Simulation summary

Formula & Space group & System & Theory & Result \\
\hline
Ga₂Al₂IrCo₃ & Pmmm & - & optB86b-vdW & electronic density of states near the Fermi level (within about 0.4 eV) 0.499 states/eV per atom; spin polarization ratio near the Fermi energy 3.64 %; largest on-site spin moment 0.144 μB \\
ZnCu₃Au₄ & C2/m & Cd-for-Cu substitution (next to 8 Au and 4 Zn), 1 in 12 & GGA-PBEsol & electronic density of states near the Fermi level (within about 0.4 eV) 0.306 states/eV per atom \\
Sn₂La₅O₁₂ & C2/m & - & DFT-LDA & electronic density of states near the Fermi level (within about 0.4 eV) 0.795 states/eV per atom \\
AlRh₃ & Pmmn & - & r2SCAN meta-GGA & electronic density of states near the Fermi level (within about 0.4 eV) 0.898 states/eV per atom \\